DFT results

| crystal | symmetry | case | functional | ΔE_ads(H2O) at the r²SCAN level [eV] | ΔE_ads(NH3) at the r²SCAN level [eV] | E_ads(H2O) − E_ads(NH3) (r2SCAN) [eV] |
|---|---|---|---|---|---|---|
| Ni24Pt7AuGe30SiB | P1 | (011) surface, slab: large | r2SCAN | -0.51 | -1.27 | 0.76 |